Simulation summary

Experimentally, Au1 Cd1 (P31m) has a density of 14.02 g/cm³ (trigonal, 298 K, X-ray density, X-ray diffraction).
Q: What does DFT (r2SCAN) give for trigonal Au1 Cd1 (P31m)?
A: The D_calc is 13.66 g/cc, the energy above the convex hull of competing phases is -5 meV per atom, the atomization energy per atom is 2.46 eV atom⁻¹ and the density of states at the Fermi level is 0.19 per eV per atom.

Q: What does r2SCAN+rVV10 give for monoclinic Cl4 Co1 K1 (C2/c)?
A: The D_calc is 2.68 g/cc and the atomization energy per atom is 3.22 eV atom⁻¹.

Q: What does DFT-PBE give for half-Heusler magnesium silver antimonide?
A: The D_calc is 5.94 g/cc, the energy above the convex hull of competing phases is -19 meV per atom, the atomization energy per atom is 2.48 eV atom⁻¹ and the density of states at the Fermi level is 0.17 per eV per atom.

Task: estimate the DFT-PBE result for orthorhombic Ca9 Ge1 (Cmcm).
Answer: D_calc 1.86 g/cc, energy above the convex hull of competing phases 47 meV per atom, atomization energy per atom 2.23 eV atom⁻¹ and density of states at the Fermi level 1.10 per eV per atom